Simulation summary

At the HSE06-D3(BJ)//r2SCAN+rVV10 with a ωB97M-V cluster correction level, the etch step (*CH2)SiF3 + HCl(g) → *CH3 + SiClF3(g) (HCl breaking the last Si-C back bond) on (101) surface of α-cristobalite SiO2 with a single-silanol density of 4.9 nm⁻² (lateral cell size: 1.63 nm²) (remark: r2SCAN+rVV10 missed its lab check on barriers) shows an E_a (from the adsorbed state) of 2.31 eV, a relative TS energy (separated reactants = 0) of 1.86 eV and an activation energy of the reverse reaction starting from the adsorbed products of 2.54 eV.